tetragonal ordered Ga0.5Al0.5Sb [P-4m2], phosphorus on the aluminum site, chemically ordered alloy
functional: DD-RSH-CAM
zero phonon line (hole capture at charge 0): 0.67 eV
relaxation energy (hole capture at charge 0): 0.10 eV
mean phonon energy (hole capture at charge 0): 24 meV
lower bound on the Huang Rhys factor (hole capture at charge 0): 4.1
classical barrier to nonradiative capture (hole capture at charge 0): 0.81 eV
emission peak if radiative (hole capture at charge 0): 0.57 eV

monoclinic ZrO2, carbon on the oxygen site next to yttrium on the zirconium site, charge +2, at a 3-fold site of O, C1 symmetry, local vibrational mode: the 2nd highest of 2, mainly a stretch of O-C
functional: PBEsol at r2SCAN's lattice
remark: its lab check passed, but had no case like this
harmonic wavenumber: 934 cm-1

a free-standing (101) film of 6 cation layers cut from tetragonal (P42/nmc) ZrO2, indexed on a 3.6 × 3.6 × 5.2 Å cell, with 2 H2O taken up on each face, doped with 1 Sr for Zr and 1 O vacancy per 45 Å² cell, dopants in the outermost cation layer
functional: r2SCAN+rVV10
remark: this method missed its lab check; includes a rearrangement of a face with the dopants in the middle
segregation energy from the film's middle (negative if favorable): -1.995 eV per Sr

H-terminated Ge(111) with one H per top-layer Ge atom, etch step (*Ge)GeH3 + H(g) → *Ge• + GeH4(g) (H• breaking the last Ge-Ge back bond), 1.25 nm² supercell
functional: HSE06-D3(BJ)//r2SCAN+rVV10 with a ωB97M-V cluster correction
remark: not checked against measurements
reaction energy (from the separated reactants to the separated products): -0.97 eV
reaction energy (from the separated reactants to the adsorbed products, before desorption): -1.21 eV
desorption energy of the gaseous product: 0.24 eV